crystal, system, method, remark, fluorine–boron bond length [angstrom], height above the topmost non-hydrogen atom of the adsorbate-free surface [angstrom]
clean CoSi2(111) with the surface stacking sequence Si/Co/Si, "F atom (in BF2; bonded to B; one of 2 alike) of reacted BF3 (split into BF2 (on Co) and F (on Si)), coverage 0.91 per nm²", r2SCAN+rVV10, other products may be lower, 1.34, 2.3